Calculated properties

fluorite-type cobalt disilicide, diffusion of the Mg_Co-v_Co complex, path: the lowest for long-range travel | DFT (r2SCAN) (remark: not checked against measurements) | migration barrier: 3.26 eV | migration volume ΔVm = ∂Em/∂P: 4.9 Å3 | minimum ∂Em/∂ε_biax over orientations, (001) plane, tensile strain positive: -150 meV/% | rate of change of the diffusion barrier with equibiaxial tensile strain in the (001) plane, highest value over orientations: 8 meV/% | lower limit over orientations of the slope of hopping barrier versus tensile strain, uniaxial loading along [100]: -50 meV/% | largest (most positive) strain coefficient of the migration energy among orientations, under uniaxial tension along [100]: 49 meV/%